crystal	case	functional	total carbon spin population [electrons]	total hydrogen spin population [electrons]	total silicon spin population [electrons]
4H-SiC	H–C complex (H(i)–C(Si)), 4H, charge state 0, S = 1/2, hexagonal Si site, approximately Cs symmetry	HSE06	0.71	0.05	0.23